First-principles data

B1WC run on CsNaLi₄Bi₂ [P3m1] (remark: doubtful: it includes the strain energy of another functional's geometry) finished: mixing energy relative to CsNa₅Bi₂ and CsLi₅Bi₂ in the P3m1 structure = 2.818 meV per atom